Task: estimate the PBEsol+DMFT result for Cr2Fe5Ni (space group I4/mmm).
Answer: largest lasting moment of a d shell in the paramagnet 1.175 μB, largest instantaneous moment of a d shell 2.352 μB and mass enhancement of the quasiparticles 2.527

Task: estimate the PBEsol+DMFT result for tetragonal Gd2MoO2 (space group I4/mmm, no. 139) (uniaxial [001] strain of +2%).
Answer: largest lasting moment of a d shell in the paramagnet 4.058 μB and largest instantaneous moment of a d shell 4.174 μB

Task: estimate the PBEsol+DMFT result for orthorhombic V6Al2C (space group Immm, no. 71).
Answer: largest lasting moment of a d shell in the paramagnet 0.259 μB, largest instantaneous moment of a d shell 1.888 μB and mass enhancement of the quasiparticles 1.320

Task: estimate the PBEsol+DMFT result for rhombohedral LuNi2TaO6 (space group R3, no. 146).
Answer: largest lasting moment of a d shell in the paramagnet 1.873 μB and largest instantaneous moment of a d shell 1.914 μB